First-principles data

HgMg3S2SeTe in Cm; HISS; energy of mixing ΔE_mix (reference states: Hg4S2SeTe and Mg4S2SeTe, both in space group Cm) 29.49 meV/atom